Calculated properties

1. the product complex of the gas-phase ligand exchange SnCl2 + Si2H6 → SnHCl + SiH3SiH2Cl, singlet: ωB97X-D3(BJ) Sn-Cl bond length (bond that breaks during the reaction) 2.79 angstrom, Sn–Cl Mayer BO (bond cleaved in the reaction) 0.30, Si-H bond length (bond that breaks during the reaction) 3.46 angstrom, Si–H Mayer BO (bond cleaved in the reaction) 0.00, d(Sn–H) for the bond formed by the reaction 1.77 angstrom, Mayer bond order (MBO) of the Sn–H bond created during the reaction 0.92